Calculated properties

## TiP-type HfAs, r2SCAN structure
r2SCAN + Boltzmann transport with a constant relaxation time results
remark: this method missed its lab check on Hall coefficients for a constant mean free path
weak-field ordinary Hall coefficient at 295 K with the magnetic field along the a axis: -19.6 ×10⁻¹⁰ m³/C
R_H (ordinary, B → 0, B ∥ c, T = 295 K, negative if electron-like): -7.59 ×10⁻¹⁰ m³/C
ordinary Hall coefficient R_0 in the weak-field limit at 295 K, averaged over directions (negative for electron-like carriers): -15.6 ×10⁻¹⁰ m³/C

## an isolated pair of neutral Ni and As atoms, lowest electronic state found, the interaction energy over the bare nuclei's repulsion
scalar-relativistic r2SCAN results
remark: not checked against measurements
screening function at an interatomic distance of 1.2 Å: 0.00306
screening function at an interatomic distance of 1.3 Å: 0.00195
screening function at an interatomic distance of 1.4 Å: 0.00118
screening function at an interatomic distance of 1.5 Å: 0.000635
screening function at an interatomic distance of 1.6 Å: 0.000257
screening function at an interatomic distance of 1.8 Å: -0.000162

## solid Ti(C11H23N2)2Cl2 (C11H23N2 has SMILES CCCCC(=NC(C)C)[N-]C(C)C), molecular crystal, space group Pccn, 4 formula units per primitive cell
r2SCAN+rVV10//rev-vdW-DF2 results
remark: the same calculation in rev-vdW-DF2 missed its lab check on differences between like compounds
ΔE_sub (static, no vibrations): 169.7 kJ mol⁻¹
enthalpy of sublimation at 298 K, estimated as the static sublimation energy minus 2RT: 164.7 kJ mol⁻¹

## conversion of surface-bound cyclo[CH(O)CH2CH2CHCHCH2CH2CH] to cyclo[CCH2CH2CHCH(O)CH2CH2CH] by O adatoms, with OH* as co-product, on Ir(211)
harmonic transition-state theory on optB88-vdW//rev-vdW-DF2 results
remark: the same calculation in rev-vdW-DF2 missed its lab check on barriers; a lower path, on which other bonds change too, may exist
200 °C forward rate constant per site at unit coverages, log10(k/s⁻¹): -3.4
300 °C forward rate constant per site at unit coverages, log10(k/s⁻¹): -0.3
400 °C forward rate constant per site at unit coverages, log10(k/s⁻¹): 1.9
log10 k_b (s⁻¹ per site, unit coverages) at 300 °C: -3.3

## amorphous oxide with a metal composition of In:Ga:Zn = 10:1:1, Zn atom (neighbours O at 1.95, 2.01 and 2.03 Å; H at 1.61 Å; nearest metal Ga at 2.91 Å; 1.61 Å from the defect) at an O vacancy holding two H (charge 0; as two H on metals; the missing O was bonded to 2 In, 1 Ga and 1 Zn; nearest metals Ga at 2.2 Å, Zn at 2.2 Å, In at 2.2 Å, In at 2.3 Å and In at 3.6 Å)
r2SCAN ΔSCF results
remark: not checked against measurements; a learned potential made the glass
Zn 2p core-level shift (CLS) from the mean Zn binding energy in the pristine film: 0.24 eV

## gaseous Fe(tBu-amd)2, from the crystal with space group Aea2, 2 formula units per primitive cell
r2SCAN on an unrelaxed geometry taken from a crystal results
energy of the S = 1 state relative to the S = 2 state: 84 kJ/mol
energy of the S = 0 state relative to the S = 2 state: 234 kJ/mol

## amorphous In-Zn oxide (In:Zn = 1:1), O atom (bonded to 2 In and 2 Zn; 3.38 Å from the defect) at an O vacancy (charge +2; the missing O was bonded to 2 In and 1 Zn; nearest metals In at 2.1 Å, Zn at 2.2 Å, In at 2.3 Å, Zn at 2.9 Å and In at 2.9 Å)
DFT (r2SCAN) results
remark: not checked against measurements; a learned potential made the glass; without the cell's charged background, about 0.2 eV higher per unit of positive charge; with the core hole its sign may differ
initial-state chemical shift of the O 1s binding energy from its mean in the defect-free film: -0.03 eV
initial-state O 1s core-level shift (CLS) from the same atom's binding energy in the pristine structure: -0.03 eV

## a-In-Ga-O (In:Ga = 1:1) containing an H_i defect, 180-atom sample no. 1, Fermi level at the conduction band minimum, against ½H2
DFT (r2SCAN) results
remark: a learned potential made the glass; not checked against measurements; includes a lasting rearrangement of the glass
most-stable-site formation energy (charge -1, OH plus two adjacent trapped electrons): 0.51 eV